We ran PBEsol on rescaled r²SCAN geometries on the F-N pair (F off-centre on a vacant Ru site and interstitial N) in Ru (P63/mmc) (96-site supercell, 2.42 Å apart, sharing no host neighbours, F beside 3 Ru, N beside 5 Ru) (remark: not checked against measurements; may include binding to the vacancy beside F; the interaction reaches far, so further shells and periodic images may matter) and found that its binding energy (positive if they attract) is 1.302 eV.

We ran PBEsol on rescaled r²SCAN geometries on the substitutional-interstitial Mn-H pair (Mn on the Cu site) in CuAl$_{2}$ (copper dialuminide) (I4/mcm, No. 140) (theta phase, supercell of 96 atoms when defect-free) (remark: not checked against measurements; the functionals find different magnetic states; may not be converged with the k-mesh) and found that its binding energy (of the most stable configuration found, positive if they attract) is 0.327 eV.

We ran RPBE on rescaled r²SCAN geometries on a pair of substitutional copper atoms on the Al sublattice of Al (aluminium) (Fm$\bar{3}$m, No. 225) (4.01 Å pair in a 108-site cell, parent sites 3.99 Å apart, 4 host atoms common to both first shells) (remark: the same calculation in r2SCAN missed its lab check on indium's pairs in Cu and Ag; may not be converged with the k-mesh) and found that its binding energy (positive if they attract) is 0.006 eV.

When a pair of substitutional tungsten atoms on the Cu sublattice of Cu (copper) (Fm$\bar{3}$m, No. 225) (periodic simulation cell of 108 sites) is calculated with PBEsol on rescaled r²SCAN geometries (remark: the same calculation in r2SCAN missed its lab check on indium's pairs in Cu and Ag; the interaction reaches far, so further shells and periodic images may matter), the binding energy (of the most stable configuration found, positive if they attract) is 0.994 eV.

When Cs adatom on free-standing 1L 1H-WS$_{2}$ with one top-face S atom exchanged for O is calculated with rev-vdW-DF2 on r²SCAN+rVV10 geometries (remark: the same calculation in r2SCAN+rVV10 missed its lab check), the binding energy (at its deepest site, against the free atom, positive if bound) is 1.88 eV, the energy relative to the free atom (at the transition state for passing through) is 12.30 eV, the energy relative to an adatom on the pristine sheet (at its deepest site) is -0.50 eV and the energy relative to an adatom on the pristine sheet (at the transition state for passing through) is 13.68 eV.

We ran RPBE on r²SCAN+rVV10 geometries on single Hf atom on free-standing monolayer 1H-WSe$_{2}$ with a V_WSe3 vacancy complex (one W and three neighbouring Se, cut from the upper face) (remark: the same calculation in r2SCAN+rVV10 missed its lab check) and found that its binding energy (at its deepest site, against the free atom, positive if bound) is 7.62 eV and its energy relative to an adatom on the pristine sheet (at its deepest site) is -6.63 eV.

We ran HSE06+rVV10 on r²SCAN+rVV10 geometries on Sn adatom on free-standing 1H-WS$_{2}$ monolayer with a WS_6 vacancy, one W removed with all six nearest S (remark: the same calculation in r2SCAN+rVV10 missed its lab check; the empty opening is metastable) and found that its binding energy (at its deepest site, against the free atom, positive if bound) is 8.09 eV and its energy relative to an adatom on the pristine sheet (at its deepest site) is -7.10 eV.

When one Re atom on free-standing monolayer 1H-WS2 with two neighbouring empty S columns is calculated with rev-vdW-DF2 on r²SCAN+rVV10 geometries (remark: the same calculation in r2SCAN+rVV10 missed its lab check; at its deepest site the atom has taken the place of one W, which it pushed off), the binding energy (at its deepest site, against the free atom, positive if bound) is 5.36 eV and the energy relative to an adatom on the pristine sheet (at its deepest site) is -4.01 eV.